DFT results

LaAlGe (space group I41md); optB86b-vdW; density of states within about 0.2 eV of the Fermi level: 0.240 states/eV per atom
TiMo<sub>5</sub>Pt<sub>2</sub> (space group P-4m2, tetragonal); optB88-vdW; density of states within about 0.2 eV of the Fermi level: 1.103 states/eV per atom
Rh<sub>2</sub>Fe<sub>3</sub> (space group I4/mmm, tetragonal); HSE06 hybrid DFT; density of states within about 0.2 eV of the Fermi level: 0.294 states/eV per atom; spin polarisation near the Fermi level: -35.65 %; largest spin moment on one atom: 3.696 μB
Co<sub>2</sub>AgGa<sub>2</sub> (space group P-3m1, trigonal); r2SCAN meta-GGA; density of states within about 0.2 eV of the Fermi level: 0.688 states/eV per atom; spin polarisation near the Fermi level: -45.74 %; largest spin moment on one atom: 1.453 μB
LaCoSi<sub>2</sub> (space group Cmcm, orthorhombic); DFT-LDA; density of states within about 0.2 eV of the Fermi level: 0.635 states/eV per atom; spin polarisation near the Fermi level: 10.05 %; largest spin moment on one atom: 0.469 μB
HfZrS<sub>2</sub>Te<sub>2</sub> (space group Cm, monoclinic); r2SCAN+D3(BJ)-ATM+SOC; density of states within about 0.2 eV of the Fermi level: 0.081 states/eV per atom
TiNiSi<sub>2</sub> (space group P4/nmm, tetragonal); r2SCAN meta-GGA; density of states within about 0.2 eV of the Fermi level: 0.691 states/eV per atom
Hf<sub>4</sub>GaC<sub>2</sub>Se (space group P-6m2, hexagonal); r2SCAN+rVV10; density of states within about 0.2 eV of the Fermi level: 0.194 states/eV per atom
NiTe (space group R-3m, rhombohedral); BEEF-vdW; density of states within about 0.2 eV of the Fermi level: 0.763 states/eV per atom; mean Fermi velocity: 4.510 10⁵ m/s
CuRh2Pt (space group I-4m2); r2SCAN+SOC; density of states within about 0.2 eV of the Fermi level: 0.840 states/eV per atom; mean Fermi velocity: 3.068 10⁵ m/s
Y2Fe2Ga (space group Immm), on the lattice of Y2Ru2Ga; DFT (PBEsol); density of states within about 0.2 eV of the Fermi level: 1.063 states/eV per atom; spin polarisation near the Fermi level: -24.72 %; largest spin moment on one atom: 1.310 μB
PdAuNiSn<sub>2</sub> (space group P3m1, trigonal); HSE06 hybrid DFT; density of states within about 0.2 eV of the Fermi level: 0.272 states/eV per atom
Nb<sub>2</sub>GaP (space group R-3m, rhombohedral); HSE06 hybrid DFT; density of states within about 0.2 eV of the Fermi level: 0.481 states/eV per atom; mean Fermi velocity: 4.997 10⁵ m/s
HfIrSn (space group F-43m, cubic); SCAN; density of states within about 0.2 eV of the Fermi level: 1.216 states/eV per atom; mean Fermi velocity: 2.830 10⁵ m/s
La<sub>2</sub>Co<sub>2</sub>O<sub>3</sub>S<sub>2</sub> (space group I4/mmm, tetragonal); DFT (PBEsol) (remark: not the ground state); density of states within about 0.2 eV of the Fermi level: 0.623 states/eV per atom; spin polarisation near the Fermi level: -32.55 %; shear modulus (Hill average): 40.60 GPa; Young's modulus (Hill average): 105.3 GPa; elastic constant C11: 188.7 GPa; elastic constant C12: 79.29 GPa
Pd<sub>5</sub>In (space group P-6m2, hexagonal); HSE06 hybrid DFT; density of states within about 0.2 eV of the Fermi level: 0.830 states/eV per atom